{"compound": "Co4Si", "space_group": "I4/m", "system": "-0.5% uniaxial strain along [001]", "method": "GGA-PBEsol", "calculated band gap [eV]": 0.00}
{"compound": "trigonal Cd2Hg2STe3", "space_group": "P3m1, No. 156", "method": "GGA-PBEsol", "calculated band gap [eV]": 0.00}
{"compound": "rhombohedral Cs2K2P2Zn", "space_group": "R-3m, No. 166", "system": "+0.75% biaxial strain in the (11-20) plane", "method": "HSE", "calculated band gap [eV]": 1.58}
{"compound": "rhombohedral Br6Cs2HgSn", "space_group": "R-3, No. 148", "system": "+2.4% biaxial strain in the (0001) plane", "method": "SCAN", "calculated band gap [eV]": 0.46}